Compound & Symmetry & System & Theory & Remark & Result \\
\hline
amorphous Al2O3 surface at a coverage of 7.2 OH per nm² & - & Si atom (in C3H9Si; bonded to 3 C, and to O of the surface) of the adsorbed product of the step O-H* + SiMe3(NMe2) → O-SiMe3* + HNMe2, adsorbate coverage of 0.90 per nm² & r²SCAN ΔSCF on r²SCAN+rVV10 geometries & not checked against measurements; one small patch, and a learned potential made the glass; the surface is metastable, as it has a lower form; the product may have lower forms & Si 2p3/2 BE shift relative to gas-phase TMSDMA (Si bonded to N and 3 C) -0.64 eV; initial-state part of the Si 2p3/2 shift (relative to Si bonded to N and 3 C in gaseous SiMe3(NMe2)) -0.09 eV; final-state (screening) part of the Si 2p3/2 shift (relative to Si bonded to N and 3 C in gaseous SiMe3(NMe2)) -0.55 eV \\
gaseous GeF4(NH3) & - & name: amminetetrafluorogermanium & ωB97X-D3(BJ) & - & net atomic charge of germanium in the Hirshfeld scheme 0.64 e; partial charge per F atom (Hirshfeld) -0.25 e; Hirshfeld charge of the ammine ligand 0.34 e \\
4H-SiC & P6_3mc & oxygen-carbon pair (O_i–C_i), 4H polytype, charge +2, Cs symmetry, local vibrational mode: the 6th highest of 6 found about its light atoms, in a phonon gap & r2SCAN meta-GGA & its lab check passed, but had no case like this; further local modes may be missing & harm. freq. 661 cm-1; ω_harm (¹⁶O→¹⁸O at defect O) 651 cm-1; ω_harm (²⁸Si → ³⁰Si at one Si 1.74 Å from defect O) 656 cm-1 \\
fluorine-terminated silicon (111) with one fluorine atom on each outermost silicon atom & - & surface F atom (bonded to Si; level with the surface's top heavy atom; one of 9 alike) & PBEsol ΔSCF on r²SCAN+rVV10 geometries & an idealized termination & F 1s core-electron binding energy (CEBE) relative to vacuum after calibration to a single measured line 691.74 eV \\
isolated neutral As–Br diatomic system & - & sign convention: + for a positive Br end, state: lowest found & scalar-relativistic r²SCAN & - & dipole moment with the atoms 2 Å apart 0.38 D; dipole moment with the atoms 2.2 Å apart -0.51 D \\
dissociation of adsorbed SiCl3 to adsorbed SiCl2 and Cl on Sc/Si-terminated ScSi(010) (unit cell with c < a < b) & - & - & optB88-vdW//rev-vdW-DF2 & not checked against measurements; the program warned about an electronic state & reaction energy with each species adsorbed separately -1.31 eV \\
clean Ru(0001) & - & H2 adsorbed on a full inhibitor layer of bis(dimethylamino)dimethylsilane (bound by SiMe2(NMe2)2 → SiC6H17N2* + ½ H2; 1.9 per nm²), simulation cell cross-section 1.57 nm² & r²SCAN+rVV10 & this method missed its lab check on layers' densities and losses; the reference surface relaxed to a lower form & energy change on adsorption of the intact molecule (negative if bound) -0.06 eV \\
gas-phase reaction e + SiF2(OSiH3) → SiF(OSiH3) + F⁺ + 2e & - & - & ωB97M-V//ωB97X-D3(BJ) & not checked against measurements & thermochemical onset at 0 K 21.78 eV \\
adsorbed CCHCHCHCCHCHC on Rh(111) with preadsorbed I at 3.0 atoms/nm² & - & cell cross-section 1.01 nm^2 & RPBE//rev-vdW-DF2 & the same calculation in rev-vdW-DF2 missed its lab check on clean surfaces & E_form using CH4 gas and H2 gas as references 11.57 eV; ΔΔE_ads vs. clean surface (positive = weaker binding) 1.13 eV \\
EtI adsorbed on amorphous Si2N2O with 1.7 NH2, 3.4 OH and 3.4 NH per nm² & - & non-dissociative adsorption, θ = 0.85 nm⁻² & r²SCAN+rVV10 & one small patch, and a learned potential made the glass; the surface is metastable, as it has a lower form & energy cost of deforming the surface to its adsorbed geometry 0.01 eV; deformation energy of the adsorbate 0.00 eV; adsorbate-slab interaction energy, excluding deformation energies -0.54 eV; nonlocal dispersion component of E_ads -0.27 eV \\
decomposition of chemisorbed or physisorbed BBB to surface-bound B2 and B on Al/Rh-terminated RhAl(110) & - & - & optB88-vdW//rev-vdW-DF2 & the same calculation in rev-vdW-DF2 missed its lab check; the barrier may be too low, as DFT didn't follow the whole path & activation energy from the adsorbed reactant 1.26 eV \\
a free-standing (111) film of 2 cation layers cut from cubic (Fm-3m) HfO2 & - & bare & r²SCAN+rVV10 & not checked against measurements & avg. bond length (cation layer no. 1 from the surface, top/bottom avg.) 2.173 Å \\
gas-phase reaction Al(CH3CH(CH3)O)(CH3)2 + SiF(OH)(OSiH3)2 → Al(OSiF(OSiH3)2)(CH3CH(CH3)O)(CH3) + CH4 & - & second reactant: a molecular model of a silanol beside a fluoride; surface modeled: silica & ωB97X-D3(BJ) & - & distance between the Al and C atoms of the reacting bond in the first reactant 1.95 Å; MBO(Al–C) for the reacting bond in the first reactant 1.08; Hirshfeld partial charge on the Al atom of the first reactant 0.61 e; bond distance d(H–O) (reactant 2, reacting bond) 0.96 Å; Mayer bond order (MBO) of the reactive H–O bond in the second reactant 0.93 \\
amorphous GaZnO_x (Ga/Zn = 1/2) & - & Ga atom (bonded to 4 O; 3.03 Å from the defect) at an O vacancy (charge +2; the missing O was bonded to 4 Zn; nearest metals Zn at 2.1 Å, Zn at 2.4 Å, Zn at 2.5 Å, Zn at 2.9 Å and Ga at 3.0 Å) & LAK on r²SCAN geometries & such values missed their lab check; a learned potential made the glass; includes a lasting rearrangement of the glass & nuclear quadrupole coupling constant C_Q of ⁷¹Ga 7.9 MHz \\
SiF(CH3)3(ads) → SiF(CH3)2(ads) + CH3(ads) on Ir(111) & - & - & harmonic transition-state theory on optB88-vdW//rev-vdW-DF2 & the same calculation in rev-vdW-DF2 missed its lab check on barriers & log10(k_1/s⁻¹), forward step, T = 200 °C -0.3; log10(k_1/s⁻¹), forward step, T = 300 °C 1.7; log10(k_1/s⁻¹), forward step, T = 400 °C 3.1; log10 of the reverse rate constant in s⁻¹ at 300 °C, per site at unit coverages -4.4; log10 of the reactive sticking probability at 300 °C -9.0 \\
InGaZnO4 in the amorphous phase & - & O atom (of a hydroxyl; neighbours Zn at 1.96 Å (which has 4 O), Zn at 2.14 Å (5 O), Ga at 2.30 Å (6 O); H at 0.983 Å; 0.98 Å from the defect) at interstitial H (charge +1; as a hydroxyl; nearest metals Ga at 2.5 Å, Zn at 2.5 Å, Zn at 2.7 Å, Ga at 2.8 Å and Ga at 3.0 Å) & r²SCAN ΔSCF & a learned potential made the glass; includes a lasting rearrangement of the glass; without the cell's charged background, about 0.2 eV higher per unit of positive charge & oxygen 1s core-level binding energy minus its mean value in the film without defects 0.76 eV \\
clean Mo(110) & - & ordered monolayer of the phosphonic acid C4H11O3P (R-PO(OH)2 → RPO3* + H2, R = butyl), packing density 4.09 molecules/nm², 2 per supercell & BEEF-vdW on rev-vdW-DF2 geometries & this kind of calculation missed its lab check; such changes were mostly too negative & work function shift relative to the uncoated surface -1.21 eV \\
diffusion of the Ti self-interstitial along the (101) twin boundary in C54 TiSi2 & - & cell setting with a < b < c & DFT (PBEsol) & not checked against measurements; may depend on the cell's width & barrier height for diffusive migration along [-101] 1.01 eV \\
polar orthorhombic (Pca21) ZrO2 with N on 3.12% of the anion sites and H on 3.12% of the anion sites & - & Zr32O60N2H2 cell at its equilibrium lattice parameters & DFT (PBEsol) & not checked against measurements & theoretical bandgap energy (counting any defect levels) 3.4 eV \\
isolated neutral Na–Tl diatomic system & - & lowest-energy electronic solution found & scalar-relativistic r²SCAN & - & E_HOMO at R = 0.25 Å -2.48 eV; E_HOMO at R = 0.3 Å -3.60 eV; E_HOMO at R = 0.35 Å -4.32 eV; E_HOMO at R = 0.4 Å -5.21 eV; E_HOMO at R = 0.45 Å -4.82 eV; E_HOMO at R = 0.5 Å -5.75 eV \\
O vacancy near the amorphous HfO2/amorphous InGaZn4O7 interface & - & 1.8 Å into the amorphous InGaZn4O7 from interface 1, total charge +2, reaction: H in the O vacancy + H on a nearby anion → the vacancy + H2 & HSE06 + transition-state theory with a kT/h prefactor & one path at one site in one model; the reactants have a lower arrangement; not checked against measurements & log10 k_f (k_f in s⁻¹, ZPE-corrected) at 125 °C 0.6; log10 k_f (k_f in s⁻¹, ZPE-corrected) at 400 °C 5.8 \\
amorphous multicomponent oxide with In, Ga and Zn cations in a mole ratio of 2:1:1 & - & O atom (bonded to 2 In, 1 Ga and 1 Zn at 1.87 to 2.63 Å), quenched, defect-free, sample ID 4 & HSE06 on r²SCAN geometries & such values missed their lab check; a learned potential made the glass; the sign means little, as η is near 1 & ¹⁷O QCC (C_Q) 3.96 MHz \\
hydrogenated a-SiC containing 42 atom % H (Si40C44H60 supercell) & - & reaction Si-C + HF → Si-F + H-C of one molecule with one Si-C bond, at one 1.9 Å bond chosen for a low-lying TS, where the attacked Si has 4 C neighbors and the leaving C has 4 Si, at 84°, 104° and 136° to the bond & rev-vdW-DF2 on r²SCAN+rVV10 geometries & not checked against measurements; the glass is a bond-switching model & energy of the molecular precursor state relative to the gas-phase molecule plus the empty glass -0.43 eV \\
NbI4 & Cmc2_1 & - & rev-vdW-DF2 & not checked against measurements & formation energy from the elements (from solid Nb and I₂ gas) -0.8 eV per atom \\